DFT results

Within vdW-DF-cx, ScInGeS [P3m1, trigonal] is found to have a formation enthalpy of -0.75 eV/atom.
Within r2SCAN, Co$_{2}$GeSi [Pmn2$_{1}$, orthorhombic] (remark: doubtful: it includes the strain energy of another functional's geometry) is found to have a formation enthalpy of -0.25 eV/atom.